Calculated properties

methylated a-SiO2 representing SiOCH, with surface densities of 2.8 nm⁻² for Si-CH3 and 1.4 nm⁻² for OH, tetrakis(dimethylamido)titanium adsorbed, lateral cell area: 1.45 nm²
functional: ωB97M-V//r2SCAN+rVV10
remark: not checked against measurements; one patch of a glass that a learned potential made; the slab may have a lower form
molecular adsorption energy (negative if bound): -0.95 eV